DFT results

HSE gives Os2Ge3 [P-4c2] a formation enthalpy of -0.17 eV atom⁻¹.